low-density a-InGaZnO4 (ρ = 5.24 g/cm³), 96 O atoms, sample 2, generated by quenching, no defect introduced | r2SCAN (remark: not checked against measurements; a learned potential made the glass) | initial-state ΔBE(O 1s), avg. of the 17 atoms bonded to 2 Ga + 1 Zn vs. avg. of all O: 0.04 eV | initial-state ΔBE(O 1s), avg. of the 4 atoms bonded to 1 Ga + 2 Zn vs. avg. of all O: -0.02 eV | initial-state ΔBE(O 1s), avg. of the 7 atoms bonded to 2 In + 1 Ga vs. avg. of all O: 0.10 eV | average initial-state O 1s binding energy shift of the 7 atoms coordinated by 2 In, 1 Ga and 1 Zn relative to the overall O average: 0.08 eV | initial-state ΔBE(O 1s), avg. of the 7 atoms bonded to 2 In + 1 Zn vs. avg. of all O: -0.37 eV | initial-state ΔBE(O 1s), avg. of the 10 atoms bonded to 2 In + 2 Zn vs. avg. of all O: -0.01 eV